Sn4Si3 (R3m) by PET-OMat-S (machine-learned potential) => elastic tensor component C44 23.85 GPa, Poisson's ratio (Hill) 0.260, HV (empirical estimate) 4.105 GPa, polycrystalline longitudinal sound velocity 4.287 km s⁻¹, transverse sound velocity vt of the polycrystalline aggregate 2.442 km s⁻¹, elastic Debye temperature θD 262.8 K
Au2InSn4 (R-3m) by r²SCAN+SOC (remark: doubtful) => near-Fermi-level density of states (DOS, window half-width ≈ 0.2 eV) 0.400 states/eV per atom